## La3ScIn2(10-10) slab [#164], 9.6 Å thick film
DFT-PBE results
workfunction: 3.24 eV

## WMo3S8 [Cm]
r2SCAN+rVV10 results
hole conductivity effective mass (directional harmonic mean): 0.698 mₑ